When Ce-doped polar orthorhombic HfO2 (Pca2₁) with Ce on 6.25% of cation sites (film orientation (111), biaxial strain +1%, one Hf30Ce2O64 SQS, switching path: uniform, via Pbcm, oxygen through the cation planes) is calculated with LDA (remark: the same calculation in r2SCAN+rVV10 missed its lab check; real films switch at far lower fields), the forward-switching intrinsic E_c, from the steepest gradient of the energy–polarization path is 18.9 MV/cm and the intrinsic coercive field from max. dE/dP along the path, backward switching is 19.3 MV/cm.
We ran r2SCAN+rVV10 on hexagonal wurtzite ZnO containing magnesium on 25% of cation sites, arranged as whole columns along [0001] (supercell of Zn36Mg12O48, σ_ij = 0 for all components) and found that its ECN(Zn) is 4.0, its average bond distance of Zn to its bonded neighbors is 1.969 Å, its ECN(Mg) is 4.0, its average bond distance of Mg to its bonded neighbors is 1.961 Å, its ECN(O) is 4.0 and its average bond distance of O to its bonded neighbors is 1.967 Å.